First-principles data

DFT-PBEsol gives BiMg3As (#12) (remark: doubtful: the cell and its end members may not have kept one structure) a ΔE_mix vs. P-3m1 Mg3Bi2 and P-3m1 Mg3As2 of 35.89 meV atom⁻¹.

HSEsol gives BiMg6As3 (#8) (remark: doubtful: it includes the strain energy of another functional's geometry) a ΔE_mix vs. P-3m1 Mg3Bi2 and P-3m1 Mg3As2 of 33.15 meV atom⁻¹.